{"compound": "a shorted capacitor of polar (Pca21) Hf0.5Zr0.5O2 (111) between Ir(111) electrodes", "system": "6 cation planes thick, ordered alloy, fcc Ir strained to fit the film, abrupt single-domain model, polarization counted from cubic fluorite, with 1/2 F added for each outermost cation at its top interface, at the top electrode", "method": "r²SCAN+rVV10", "remark": "this method missed its lab check; includes any change in the interface's bonding", "Φ_n(P away from electrode) − Φ_n(P toward electrode) [eV]": -0.13, "effective electrode screening length (λ_eff) [Å]": -0.016}
{"compound": "parallel-plate capacitor of wurtzite-type Al0.67Sc0.33N(0001) with both Mo(110) plates grounded", "system": "8 cation planes thick, ordered alloy with zigzag chains of the rarer cation, bcc Mo strained to fit the film, single domain, with 1/3 O added for each outermost cation at its top interface, at the top electrode", "method": "LDA on r²SCAN+rVV10 geometries", "remark": "the same calculation in r2SCAN+rVV10 missed its lab check; an interface reacted; includes any change in the interface's bonding", "Φ_n(P away from electrode) − Φ_n(P toward electrode) [eV]": 0.16}